DFT results

DD-PBE0 run on O_i defect in amorphous In-Ga oxide, cation ratio In:Ga = 1:1, site where the 0 charge state forms a peroxide anion, one O coordinated to three In at 2.26, 2.31 and 2.41 Å, the other to two In at 2.16 and 2.30 Å (remark: a learned potential made the glass; not checked against measurements, and a related check on crystals missed; one site in one model) finished: transition level below conduction band (0/-2) = 1.49 eV, transition level above valence band (0/-2) = 2.01 eV
r2SCAN+rVV10 run on a 2-atom Pd cluster on bare TiC(100), lowest flat-lying form finished: shortest Pd-Pd distance within the cluster = 2.76 Å, shortest distance to a surface C atom = 1.96 Å, net Bader charge on the cluster = -0.37 e, net Hirshfeld spin moment on the cluster = 0.0 μB, adhesion energy against the free cluster frozen in this shape (positive if bound) = 6.22 eV
PBEsol on r2SCAN geometries run on TiSi in Pnma, Pt solute, chemical-potential range limited by precipitation of the pure elements or by vacancies forming spontaneously, without other compounds as competing phases (remark: the same calculation in r2SCAN missed its lab check; this route is in doubt) finished: equilibrium activation energy of diffusion by Si vacancies, from its most stable site (Ti-rich) = 4.10 eV, equilibrium activation energy of diffusion by Si vacancies, from its most stable site (Si-rich) = 6.30 eV
ωB97M-V//r2SCAN+rVV10 run on Y2O3 (bixbyite), (111) surface, no adsorbates, reaction YCl3(py)* + 3 H* (on O) → Y vacancy holding 3 H + YCl3(py)(g) (py = pyridine) at a top Y atom (originally bonded to 5 O), simulation cell with a 1.94 nm² cross-section parallel to the surface (remark: not checked against measurements; a state may be metastable) finished: desorption energy of the etch product = 7.00 eV
r²SCAN run on indium gallium oxide (amorphous, 1 In per 5 Ga), 19 O atoms (those within 4 Å of the defect) at an O vacancy with one H 3.2 Å away (charge -1; as H on metal; the missing O was bonded to 3 Ga; the metals nearest to the vacant site are Ga at 1.6 Å, In at 1.8 Å, Ga at 2.1 Å, Ga at 3.1 Å and Ga at 3.4 Å) (remark: not checked against measurements; a learned potential made the glass; metals trap two of the electrons, and in HSE06 such forms are almost never as stable as charge +1; without the cell's charged background, about 0.2 eV higher per unit of positive charge) finished: mean initial-state O 1s binding-energy shift (relative to the same atoms without the defect) = -0.12 eV
transition-state theory with Eckart tunneling on ωB97M-V//ωB97X-D3(BJ) run on bimolecular gas-phase addition step HF + MoO2Cl2 → MoO(OH)Cl2F (remark: not checked against measurements; may be far slower at low pressure) finished: log10 of the reaction probability per collision (100 °C, high-pressure limit) = -12.3, log10 of the reaction probability per collision (200 °C, high-pressure limit) = -10.6, log10 of the reaction probability per collision (300 °C, high-pressure limit) = -9.5, log10 of the reaction probability per collision (400 °C, high-pressure limit) = -8.7
GGA-PBEsol run on α-cristobalite SiO2(101) slab bearing 4.9 single silanols (≡Si-OH) per square nanometer of surface, band of the scissor of NH2 bonded to N (one mode per cell) at the reacting site after the step O-MoCl4* + N2H4 → O-MoCl3(NHNH2)* + HCl (earlier: MoCl5 binds at O-H and loses Cl as HCl), cell covering 1.6 square nanometres (remark: not checked against measurements; the product may have lower forms) finished: infrared intensity (per cell, field normal to the surface) = 4.9 km/mol
r²SCAN run on Al in Fm-3m, substitutional Ag atom (remark: not checked against measurements) finished: solution energy (against bulk Ag) = 0.21 eV